N(Si)2(Ga) dangling-bond defect near the interfaces of Si3N4 with the polar faces of GaN, 1.3 Å into the amorphous Si3N4 from interface 1, the Ga face, (0001), of GaN against Si3N4, total charge 0, reaction: N-H + H′2 → N-H′ + HH′
functional: RPBE
remark: one path at one site in one model; an end point may not be fully relaxed; more than one step, with one saddle converged; not checked against measurements
energy of the transition state relative to the neutral passivated site alone and H2 in the gas: 2.76 eV

interstitial C at the (111) twin boundary in MnP-type NiSi, one solute atom per 1.14 nm²
functional: RPBE
remark: not checked against measurements; the cut leaves faces that lie above the crystal's plain ones
Rice-Wang change in the work of separation per solute atom (negative if embrittling) (solute at its most stable site on either fracture surface): -0.76 eV

B-Nb2O5 (C2/c), As on Nb's site
functional: HSE06 hybrid DFT
remark: the host's gap is unsure
transition level above valence band (0/-2): 2.97 eV
transition level below conduction band (0/-2): 1.20 eV

In-Ga-Zn oxide (amorphous, 3:2:1 metal atomic ratio), Zn atom (bonded to 5 O; 2.83 Å from the defect) at interstitial H (charge -1; as H on metal; nearest metals In at 1.7 Å, Zn at 2.8 Å, In at 3.1 Å, Ga at 3.2 Å and Ga at 3.2 Å)
functional: r2SCAN meta-GGA
remark: such values missed their lab check; a learned potential made the glass; usually not the lowest form at this charge
quadrupole coupling C_Q of ⁶⁷Zn: 18.6 MHz
field-gradient asymmetry η: 0.60